At the r²SCAN level, Ca6Ag2Zn in Fmmm shows a volume of 30.6 Å³/atom.
At the r2SCAN+rVV10 level, Na3Pb2NbSe6 in C2/m, #12 shows a volume of 25.2 Å³/atom.
At the r²SCAN level, Nd2GdAuO6 in P-1, #2 shows a volume of 14.8 Å³/atom.
At the r2SCAN+rVV10 level, Cs3ErY2S6 in C2/m shows a volume of 28.4 Å³/atom.